Calculated properties

| Compound | Space group | Theory | Result |
|---|---|---|---|
| BaSr3Sn4O12 | Im-3m | rigid-ion Morse (force field) | Voigt–Reuss–Hill shear modulus 91.07 GPa; VRH Young's modulus 228.4 GPa; highest Γ-point phonon frequency of the simulation cell 790.3 cm^-1; Poisson's ratio (Voigt–Reuss–Hill average) 0.254; v_L (polycrystal) 6.513 km s⁻¹; polycrystalline transverse sound velocity 3.740 km s⁻¹ |
| monoclinic AgCuSe3Sn | Cm | PET-MAD-S 1.6 (machine-learned potential) | Voigt–Reuss–Hill shear modulus 16.27 GPa; VRH Young's modulus 44.28 GPa |
| orthorhombic Ge4Hf2Si2Ta | C222 | PET-OMat-S (machine-learned potential) | Voigt–Reuss–Hill shear modulus 85.67 GPa; VRH Young's modulus 212.0 GPa; highest Γ-point phonon frequency of the simulation cell 346.6 cm^-1; mixing enthalpy with respect to C222 Ta3Ge4Si2 and C222 Hf3Ge4Si2 -5.011 meV/atom |
| monoclinic Ge2MoRu | P21 | PET-OMat-S (machine-learned potential) | Voigt–Reuss–Hill shear modulus 77.03 GPa; VRH Young's modulus 201.3 GPa; Poisson's ratio (Voigt–Reuss–Hill average) 0.307; v_L (polycrystal) 5.426 km s⁻¹; polycrystalline transverse sound velocity 2.865 km s⁻¹; Debye characteristic temperature from elastic data 385.5 K |